Al1 Cr2 Si3 (P4mm, #99) was studied in DFT (r2SCAN) (remark: the magnetic order is undecided), where its maximum local magnetic moment equals 0.77 μB, its saturation magnetic polarisation Js equals 0.16 T, its absolute spin polarisation at the Fermi level equals 89 % and its energy change from FM to the most stable non-FM ordering equals 2 meV per magnetic atom.

Ge1 Nb2 (Fddd, #70) was studied in DFT (r2SCAN), where its net spin moment equals 0.00 μB per atom.

B1 In1 O2 (P-6m2, #187) was studied in r2SCAN+rVV10, where its net spin moment equals 0.00 μB per atom.

Within HSE06, on the structure from r2SCAN, HfSnO3 (R3m) is found to have an ε∞ (HSE06) of 4.94.

chalcopyrite zinc tin nitride was studied in hybrid DFT (HSE06), where its calculated smallest valence-to-conduction band separation at the same k-point equals 1.20 eV and its calculated SOC-corrected band gap equals 1.20 eV.

Mg2 O8 Ti3 (P31c, #159) was studied in r2SCANh (remark: without LO-TO splitting), where its highest-frequency Γ mode without LO–TO splitting equals 772 cm⁻¹.

Ag2 S3 Si1 (Imm2, #44) was studied in r2SCAN+rVV10, where its K0 equals 62 GPa.

the L12 AgAu₃(110) surface (Pm-3m, #221) was studied in DFT (r2SCAN), where its work function φ equals 4.83 eV.

Co3 Mn7 O11 (P1, #1) was studied in r2SCAN+U, where its r2SCAN+U BTE phonon MFP at 50% thermal conductivity accumulation at 300 K equals 27.4 nm and its four-phonon contribution to the total scattering rate of heat-carrying phonons at 300 K (BTE, r2SCAN+U) equals 6.8 %.

Ag1 Cs5 Si3 Te9 (P2₁3, #198) was studied in r2SCAN+rVV10, where its E_f equals -0.66 eV per atom.

löllingite-type ruthenium diarsenide was studied in DFT (r2SCAN), where its E_f equals -0.45 eV per atom.

Within the Bethe-Salpeter equation (on r2SCAN's bands), Be1 Cd1 S2 (I-42d, #122) is found to have an Eb^BSE (lowest singlet exciton) of 0.116 eV, an energy of the first bright exciton relative to the lowest singlet exciton of 0.000 meV, a splitting between the lowest singlet and the first non-dark singlet of 0.000 meV, a total oscillator strength density of the lowest-lying bright exciton of 0.23 per nm³, a first bright exciton's oscillator strength in its most strongly absorbed polarisation of 0.7 per nm³ and an exciton singlet–triplet splitting of 9.1 meV.

The (211) surface of GeAs (Fm-3m) was studied in DFT-PBEsol, where its work function φ equals 4.59 eV.

C54 TiGe2 (Fddd) was studied in DFT (r2SCAN), where its phonon-limited resistivity at 300 K along the most conductive direction (r2SCAN, with any spin-orbit correction) equals 13.12 micro-ohm cm.

Within r2SCAN+rVV10, Al1 Au1 Hg2 Te4 (I-42m, #121) is found to have a V/N of 32.1 Å³/atom.

Within DFT (r2SCAN), a (20-21) slab of LaSb (lanthanum antimonide) (P-6m2, #187) is found to have a surface energy of 0.76 J/m².

Within r2SCAN, of the electrons alone, at long wavelengths, Sr(ClO₃)₂ (strontium chlorate) (P2₁, #4) is found to have an optical birefringence of 0.140 and an optical index n of 1.564.

Al6 Fe6 Tm1 (Immm, #71) was studied in DFT (r2SCAN) (remark: 4f moments left out; the magnetic order is undecided), where its maximum local magnetic moment equals 2.31 μB, its saturation magnetic polarisation Js equals 0.77 T, its absolute spin polarisation at the Fermi level equals 1 % and its energy change from FM to the most stable non-FM ordering equals 4 meV per magnetic atom.

Al1 As1 Cd1 Te1 (P3m1, #156) was studied in hybrid DFT (HSE06), where its E_f equals -0.48 eV per atom.

AcN (actinium nitride) (P6₃mc, #186) was studied in DFT (r2SCAN), where its K0 equals 80 GPa.

Within Boltzmann equation in r2SCAN+rVV10, Cs3 Te4 V1 (Pnma, #62) (temperature: 300) is found to have a direction-averaged lattice thermal conductivity κL at 300 K from dispersion-corrected r2SCAN of 0.18 W/(m K), a smallest principal value of the lattice thermal conductivity tensor at 300 K from the Boltzmann transport equation with r²SCAN of 0.16 W/(m K), an anisotropy factor κ_lat(max)/κ_lat(min) at T = 300 K from the BTE with the r2SCAN meta-GGA of 1.25, a r2SCAN BTE mode-averaged phonon linewidth normalized by frequency at 300 K of 7.00 % and a fraction of the phonon thermal conductivity carried by interband tunneling at 300 K (r2SCAN BTE) of 60.32 %.

B8 Be4 O26 Ti5 (I-4, #82) was studied in r2SCAN+U, where its V/N equals 8.2 Å³/atom.

Within phonons alone in r2SCAN, at 300 K, Ge2 H1 Mg1 Tb2 (P4/mbm, #127) is found to have an electron λ_mfp (300 K, r2SCAN) of 7.2 nm.

γ-germanium monoselenide (P6₃mc, #186) was studied in r2SCAN+rVV10, where its density ρ equals 5.31 g/cm^3, its energy above the convex hull of competing phases equals -17 meV/atom and its E_coh equals 3.62 eV per atom. Measurements on GeSe (Pnma) find a density of 5.6 g/cm³ and a cohesive energy of 642 kJ/mol (heats of formation).

Within rev-vdW-DF2, C1 Os2 Sc1 (Immm, #71) is found to have an E_f of 0.14 eV per atom.

Ge1 Y1 Zn1 (P6₃/mmc, #194) was studied in DFT (r2SCAN), where its V/N equals 20.1 Å³/atom.

Within evGW0, Ag1 Al1 Cd2 S4 (I-42m, #121) is found to have a calculated energy gap of 2.91 eV.

As4 Ge5 P25 (P-1, #2) was studied in r2SCAN+rVV10, where its V/N equals 21.4 Å³/atom.

Within Boltzmann equation in r2SCAN, O1 Si3 Y1 (P-3m1, #164) (temperature: 300) is found to have a lattice thermal conductivity (κxx + κyy + κzz)/3 at 300 K (r2SCAN, BTE) of 21.75 W/(m K), a r2SCAN phonon thermal conductivity κph in the direction of poorest heat conduction at 300 K of 10.42 W/(m K), a ratio of the largest to the smallest principal lattice thermal conductivity at 300 K calculated with r2SCAN of 2.6, a mean relative phonon linewidth at 300 K (r2SCAN) of 0.7 % and a fraction of the phonon thermal conductivity carried by interband tunneling at 300 K (r2SCAN BTE) of 1.34 %.

Within DFT (r2SCAN), the Ge2 Si1 Sn1(102) surface (I-42d, #122) is found to have a surface energy of 1.08 J/m².

Within r2SCAN+rVV10, Ca2 Pb1 Sr1 Te4 (P4/mmm, #123) is found to have a density ρ of 5.41 g/cm^3, an energy above the convex hull of competing phases of 17 meV/atom and an E_coh of 4.01 eV per atom.

Within DFT (r2SCAN), the (10-10) surface of La6BiSe7 (R3) is found to have a surface energy of 0.61 J/m².